| Crystal | Symmetry | Case | Method | Remark | Result |
|---|---|---|---|---|---|
| hexagonal Mg₄In₃ | P6₃/m | Pb dopant on a Mg site (next to 9 In and 3 Mg), on 1 of 16 sublattice sites | AM05 | - | density of states within about 0.4 eV of the Fermi energy 0.441 states/eV per atom |
| WPt6Zn | P4/mmm | neutral W vacancy, 32-atom cell, from the pure elements | HSE06 | doubtful: it includes the strain energy of another functional's geometry | defect formation energy 1.1 eV |
| Ta2Nb4Si5 | C2/c | Hf substituting for Ta, 1 in 8 | r2SCAN | - | density of states within about 0.4 eV of the Fermi energy 0.465 states/eV per atom |
| trigonal Co₂Ni₃Cu | P3̄m1 | - | MACE-MPA-0 (machine-learned potential) | - | elastic stiffness constant C44 79.80 GPa; Poisson's ratio (Voigt–Reuss–Hill average) 0.291; polycrystalline longitudinal sound velocity 5.878 km/s; polycrystalline transverse sound velocity 3.192 km/s; Debye temperature derived from elastic moduli 474.9 K |
| rhombohedral Zn₂Cr₃AlSe₈ | R3̄m | - | PBEsol+DMFT | - | largest long-lived d-shell local moment in the paramagnetic state 3.241 μB; largest instantaneous d-shell moment m_inst 3.437 μB |
| tetragonal RuPt₂Ni₂Al₅ | P4mm | - | v2-sregTM | - | density of states within about 0.4 eV of the Fermi energy 0.388 states/eV per atom |
| orthorhombic CsRb₃Ni₂Bi₄ | Amm2 | - | r2SCAN | - | mixing energy relative to Cs₂NiBi₂ and Rb₂NiBi₂ in the Cmcm structure -4.990 meV/atom |
| rhombohedral La₄Ti₃O₁₂ | R3̄ | Ga dopant on a Ti site (site 2 of 2), on 1 of 6 sublattice sites | r2SCAN+rVV10 | - | net μ_spin per cell 1 μB; max. atomic spin moment m_s 0.188 μB |